Calculated properties

We ran LDA on r2SCAN+rVV10 geometries on a free-standing (111) slab of polar orthorhombic (Pca21) ZrO2 with 2 cation layers (polar along c, each face carrying 4 H2O per 46 Å² surface cell) (remark: not checked against measurements; includes the effect of the field from its faces' net charge) and found that its surface excess energy per unit area relative to the parent crystal and gaseous H2O at 0 K, averaged over both sides is -0.669 J m⁻² and its formation energy relative to monoclinic P21/c bulk and gas-phase H2O at 0 K is -437.7 meV per cation.
When Ta incorporated on the Bi sublattice in BiSbTe3 (space group #10) (ordered alloy) is calculated with HSE06 hybrid DFT (remark: an unsure finite-size correction; a charge may not be stable; this method missed its lab check on levels), the E_ZPL (hole capture, initial charge +1) is 0.40 eV, the dFC (hole capture, initial charge state +1) is 0.11 eV, the Eem (radiative h⁺ capture, initial charge +1) is 0.29 eV and the PL FWHM (300 K, hole capture, initial charge +1) is 0.18 eV.
We ran r2SCAN+rVV10 on the reaction BuSH → SBu* + H* (by S-H scission, on the surface's metal atoms; BuSH = butanethiol) on (2×2)-O/Ru(0001) with 1/4 ML of O at hcp sites (1.01 nm² of surface per supercell) and found that its Bader net atomic charge of the reacting S at the saddle point is -0.19 e and its Bader net atomic charge of the reacting H at the saddle point is -0.02 e.
When an In atom (bonded to 5 O; 3.45 Å from the defect) at interstitial H (charge +1; as a hydroxyl; nearest metals Zn at 2.4 Å, Zn at 2.4 Å, Zn at 2.5 Å, Zn at 2.7 Å and Zn at 2.8 Å) in amorphous In-Ga-Zn oxide (In:Ga:Zn = 1:1:4) is calculated with HSE06 on r2SCAN geometries (remark: such values missed their lab check, which had only other elements; a learned potential made the glass; the sign means little, as η is near 1), the ¹¹⁵In quadrupolar coupling constant C_Q is -180 MHz.
We ran r2SCAN-D4//ωB97X-D3(BJ) on the reactant complex of the gas-phase reaction HfCpCl3 + HOSiH2OSiH2OH → Hf(OSiH2OSiH2OH)CpCl2 + HCl (singlet; second reactant: a molecular model of a pair of neighbouring silanols; surface modeled: silica) (remark: not checked against measurements) and found that its relative enthalpy at 298 K (vs. separated reactants) is -81.8 kJ mol⁻¹.
We ran r2SCAN+rVV10//rev-vdW-DF2 on solid Zn(tmeda)(C8H4F3O2S)2 (C8H4F3O2S has SMILES O=C(C=C([O-])C(F)(F)F)c1cccs1) (molecular solid crystallizing in P21/c, primitive cell containing 4 formula units) (remark: the same calculation in rev-vdW-DF2 missed its lab check on differences between like compounds) and found that its sublimation energy excluding zero-point and thermal contributions is 169.0 kJ mol⁻¹ and its latent heat of sublimation at 298 K is 163.6 kJ mol⁻¹.
When Y,Ge-codoped polar orthorhombic (Pca2_1) ZrO2 with Y on 12.5% and Ge on 6.25% of the cation sites and compensating vacancies on 3.12% of the O sites (unstressed, one Zr26Y4Ge2O62 special quasi-random structure, single-domain, long axis labelled 1, positive 3 along the polarization relative to the fluorite parent phase) is calculated with DFT-LDA (remark: not checked against measurements; the polar phase is strongly distorted), the stiffness tensor element c44 is 60 GPa, the stiffness tensor element c55 is 61 GPa and the stiffness tensor element c66 is 82 GPa.
When the CHCC* fragmentation step giving CH* + C2* on a CoSi2(110) slab with an Co/Si mixed termination is calculated with optB88-vdW//rev-vdW-DF2 (remark: the same calculation in rev-vdW-DF2 missed its lab check), the barrier height from the adsorbed reactant to the transition state is 1.60 eV.
When Cu(C2H3N3)(H2O)5²⁺ (aq) (octahedral, doublet, ligand bound by 1 ring N, protonated at ring N; ligand, in any protonation state: 1,2,3-triazole) is calculated with B3LYP-D4/C-PCM with no outer waters, the highest harmonic vibrational frequency is 3839 cm⁻¹.
When Al(CH3)Cl2* dissociation to Al(CH3)Cl* + Cl* at the (321) surface of molybdenum is calculated with rev-vdW-DF2 (remark: this method puts whole depositions too far uphill), the ΔE_rxn (species adsorbed separately) is -0.56 eV.
When Ga incorporated on the P sublattice in InP (total magnetic moment 2 μB for q = +2 and 3 μB for q = +1) is calculated with DD-r2SCAN (remark: one charge is never the lowest (negative U); the same atoms are lower as another defect; the spin is unsure; such barriers missed their lab check, and real ones can be far lower), the classical hole capture barrier at charge +1 from the configuration coordinate diagram is 0.08 eV.
When HI/θ-CuAl2(001) (Al-terminated) is calculated with rev-vdW-DF2 (remark: this method missed its lab check; some starts fell apart, so it may be short-lived), the chemisorption or physisorption energy (negative if bound) is -0.33 eV.
When Zn0.67Mg0.33O (wurtzite), Sn content 2.08% of cation sites, compensating cation vacancies 2.08% of cation sites (fully relaxed, one Zn30Mg16SnO48 SQS, uniform switching through the layered hexagonal (P6_3/mmc) structure) is calculated with DFT-LDA (remark: the same calculation in r2SCAN+rVV10 missed its lab check; real films switch at far lower fields), the intrinsic coercive field for forward switching, from the steepest slope of the energy path is 5.1 MV/cm and the intrinsic switching field from the maximum slope of the energy path, backward is 6.7 MV/cm.
We ran HSE06-D3(BJ)//r2SCAN+rVV10 on the reaction NH3(g) → NH2* + H* (dissociative adsorption) at the two atoms of one dimer (bare Ge and bare Ge) on clean silicon (001) surface with a 2×1 reconstruction (slab model with a 2.36 nm² lateral cell) (remark: not checked against measurements; the adsorbed state is at another site) and found that its adsorption energy before reaction (negative if bound) is -1.62 eV.
When an Ti atom inserted into amorphous Cu50Ta50 (geometry-optimized from the largest cavities, site average) is calculated with r2SCAN meta-GGA (remark: a learned potential made the glass), the Ti Bader charge in the transition state for the lowest-barrier migration hop is 1.01 e, the VB(Ti) at the TS of the lowest-Ea hop is 11.1 Å³, the local magnetic moment of Ti at the transition state of the lowest-barrier jump is 0.0 μB and the minimum Ti–neighbour separation at the saddle point of the most facile hop is 2.41 Å.
When AlN (space group P63mc) (wurtzite structure, under a constant hydrostatic tension of 2 GPa, in tension along [2-1-10], other stresses relaxed, stress and strain counted from the hydrostatic state) is calculated with GGA-PBEsol (remark: not checked against measurements), the ideal tensile strength (ITS, first local maximum in true stress) is 32.3 GPa and the engineering strain at the peak of the tensile stress–strain curve is 16.4 %.
We ran r2SCAN+rVV10 on the etch step (*O)3SiF + H2O(g) → (*O)2SiF(OH) + *OH (H2O breaking the Si-O back bond) on amorphous SiO2 surface with an OH density of 4.1 nm⁻² (reactant-state bonds at one Si centre: r(Si–F) = 1.59 Å, r(Si–O) = 1.60/1.63/1.63 Å, cell area = 1.45 nm²) (remark: not checked against measurements; one patch of a glass that a learned potential made; one site of one small amorphous model; the reference surface relaxed to a lower form; the surface is metastable, as it has a lower form) and found that its adsorption energy before reaction (negative if bound) is -0.77 eV, its reaction energy referenced to the separated reactants is -1.18 eV and its reaction energy from the separated reactants to the product, at the best site found is -1.27 eV.
When a Zn atom (bonded to 5 O; 2.67 Å from the defect) at interstitial H (charge -1; as a hydroxyl; nearest metals Zn at 2.3 Å, Zn at 2.5 Å, Zn at 2.7 Å, In at 2.7 Å and In at 2.8 Å) in a-In–Ga–Zn–O with cation ratio In:Ga:Zn = 4:2:3 is calculated with r2SCAN meta-GGA (remark: such values missed their lab check; a learned potential made the glass; it may ionize in a larger cell; metals trap two of the electrons, and in HSE06 such forms are almost never as stable as charge +1), the QCC C_Q for Zn-67 is 7.4 MHz and the electric field gradient asymmetry parameter is 0.68.
We ran CCSD(T)//ωB97X-D3(BJ) on the gas-phase dissociative ionization e⁻ + HNEtMe → C2H5⁺ + NHMe + 2 e⁻ (parent molecule: ethylmethylamine) and found that its thermodynamic threshold (T = 0 K) is 11.55 eV.
When a Ga atom (bonded to 5 O at 1.85 to 2.07 Å) (the higher in coupling of 2 such) in amorphous In-Ga-O with In:Ga = 1:5 (quenched structure 1, no defects) is calculated with r2SCAN with semicore states (remark: such values missed their lab check; a learned potential made the glass), the ⁷¹Ga quadrupolar coupling constant C_Q is -23.4 MHz.
When H⁻ formation from gaseous AlH2(AsH3) by electron-induced ion-pair dissociation, leaving AlH(AsH3)⁺ is calculated with PBE0-D3(BJ)//ωB97X-D3(BJ) (remark: not checked against measurements), the thermodynamic threshold (T = 0 K) is 8.70 eV.
We ran GGA-PBEsol on vanadium (V, which isn't a vacancy) on W's site in W (space group Im-3m) (remark: this method missed its lab check) and found that its ΔE^f (hydrostatic, ΔV/V0 = -1.5%) is -82 meV, its ΔE^f (hydrostatic, ΔV/V0 = +1.5%) is 76 meV, its E_f(ε) − E_f(0) for biaxial strain ε = -2% in the (110) plane is -148 meV, its E_f(ε) − E_f(0) for biaxial strain ε = +2% in the (110) plane is 99 meV, its strain-induced shift in formation energy, uniaxial stress along [100], ε = -1% is -25 meV and its strain-induced shift in formation energy, uniaxial stress along [100], ε = +1% is 23 meV.
When the gas-phase dissociation BMe2(OCH2CF3)⁺ → BMe2⁺ + OCH2CF3 is calculated with ωB97M-V//ωB97X-D3(BJ) (remark: not checked against measurements), the dissociation energy (T = 0 K) is 1.88 eV.
We ran r2SCAN+rVV10 on the band of the Si-Cl stretch of Cl bonded to Si (mixed with the motion of the slab's own bonds; 2 modes per cell) at the reacting site after the step SiH2Cl2(g) → SiH2Cl* + Cl* (at two bonded surface atoms (bare Si and bare Si)) on Si(110) covered with hydrogen except at the reacting site (computational cell 1.3 nm² in area) (remark: the product may have lower forms) and found that its harmonic vibrational frequency of the band's lowest mode is 522 cm⁻¹, its ν̃_harm of the band's highest-wavenumber component is 544 cm⁻¹, its harmonic vibrational frequency for an electric field normal to the surface is 543 cm⁻¹ and its harmonic vibrational frequency (E ∥ surface) is 533 cm⁻¹.
When NH3 adsorbed on the clean α-Al2O3(1-102) surface (0.82 intact molecules per nm²) is calculated with r2SCAN+rVV10, the minimum N-Al distance between adsorbate N and surface Al is 1.99 Å, the d_min(H···O) for N-H···O hydrogen bonds donated by the adsorbate is 1.94 Å and the largest N-H bond length change upon adsorption is 0.020 Å.
We ran scalar-relativistic Hartree-Fock on a pair of neutral Cu and Kr atoms in vacuum (pair energy minus the sum of the isolated-atom energies, lowest state found) (remark: not checked against measurements) and found that its E_int at R = 0.6 Å is 937.6 eV, its E_int at R = 0.7 Å is 545.4 eV, its E_int at R = 0.8 Å is 306.4 eV, its E_int at R = 0.9 Å is 180.1 eV, its E_int at R = 1 Å is 110.7 eV and its E_int at R = 1.1 Å is 70.54 eV.
When Lu-doped ZnO (P63mc, 6.25% of Zn sites substituted, 2.6×10²¹ cm⁻³) (neutral dopants on a regular lattice, r2SCAN cell of the dopant-free crystal, SOC off) is calculated with LAK on r2SCAN geometries (remark: not checked against measurements), the energy of the lowest VBM-derived level in the doped crystal relative to the undoped VBM is -0.593 eV, the spectral weight of the lowest VBM-derived level is 9 %, the doping-induced shift of the second-lowest VBM-derived level is -0.008 eV and the spectral weight w of the second-lowest-lying state split from the VB edge is 76 %.
When a Ge vacancy near the interface of pseudomorphic Si0.75Ge0.25 on Si(001) (7.6 Å into the Si0.75Ge0.25 from interface 1, at a site bonded to 2 Ge + 2 Si) is calculated with HSE06 hybrid DFT (remark: one site in one model; a nearby site is lower; a lower state of another sort isn't counted; this method missed its lab check), the U_eff (q = -1) is 0.11 eV.
When gaseous CH3N(CH3)SiH(SiH3)N(CH3)CH3 is calculated with ωB97X-D3(BJ), the permanent dipole moment is 1.39 D.
We ran RPBE on rescaled rev-vdW-DF2 geometries on Nb in place of one Ir atom in the top plane of the Ir(111) surface (remark: the same calculation in rev-vdW-DF2 missed its lab check on pure metals) and found that its E_sub (Nb replacing Ir, solid Nb and Ir as references) is -1.78 eV and its E_seg (vs. equivalent site 4.4 Å deep, negative when this site is preferred) is 0.24 eV.
When the twin boundary on the (-203) plane of β-Ga2O3 is calculated with HSE06 hybrid DFT (remark: from thin grains and few k-points, so it can be tenths of an eV off; the two grains' band edges are offset, which narrows the gap; may depend on the cell's size), the calculated band gap is 3.39 eV, the topmost occupied level with respect to the bulk VBM is 0.46 eV and the lowest unoccupied level relative to the bulk conduction band minimum is -0.27 eV.
When CF2⁻ formation by electron attachment to gas-phase CHF2 with loss of a neutral hydrogen atom is calculated with ωB97M-V//ωB97X-D3(BJ) (remark: not checked against measurements), the thermodynamic threshold (T = 0 K) is 2.46 eV.